Calculated properties

PET-OMAD-S (machine-learned potential) gives cubic ordered CdTe0.25Se0.75 (P-43m) an elastic Debye temperature of 171.0 K.